{"formula": "Li3FeN2", "sg": "Ibam", "xc": "LDA", "shear modulus [GPa]": 88, "Young's modulus [GPa]": 209}
{"formula": "Sc4ZrN2", "sg": "Imm2", "xc": "r2SCAN", "largest atomic moment [μB]": 0.50, "magnetisation [T]": 0.11, "size of the spin polarisation at Fermi level [%]": 9, "lead of parallel spins over the best other order [meV per magnetic atom]": 7.9}
{"formula": "Sr2InO3I", "sg": "P4/nmm", "xc": "r2SCAN+rVV10", "net moment [μB/atom]": 0.00}
{"formula": "ordered Sn0.25Ge0.25Si0.5", "sg": "I-42d", "xc": "r2SCAN", "calculated least direct gap [eV]": 0.90}
{"formula": "YTi3Mo2Fe12", "sg": "P-62m", "xc": "r2SCAN", "volume [Å³/atom]": 13.8}
{"formula": "CuMnOSe", "sg": "Pmmn", "xc": "r2SCAN+rVV10", "volume [Å³/atom]": 14.8}
{"formula": "BiGaO2", "sg": "P-3", "xc": "r2SCAN+rVV10", "density [g/cm³]": 7.85, "energy above competing phases [meV/atom]": 104, "cohesive energy [eV/atom]": 4.35, "states at Fermi level [per eV per atom]": 0.04}
{"formula": "Mn3Fe4F18", "sg": "I-43m", "xc": "r2SCAN+U+rVV10", "largest atomic moment [μB]": 4.29, "magnetisation [T]": 0.21, "lead of parallel spins over the best other order [meV per magnetic atom]": -60}
{"formula": "Co2In2Si3", "sg": "P-3m1", "case": "no spin", "xc": "r2SCAN", "energy of formation [eV/atom]": -0.25}
{"formula": "LuCuO3", "sg": "Pnma", "xc": "r2SCAN+U", "volume [Å³/atom]": 10.5}
{"formula": "Hf9Zn7(210) surface", "sg": "Pm-3m", "xc": "r2SCAN", "surface energy [J/m2]": 2.00}
{"formula": "Pt3Ge", "sg": "I4/mcm", "xc": "r2SCAN", "energy of formation [eV/atom]": -0.31}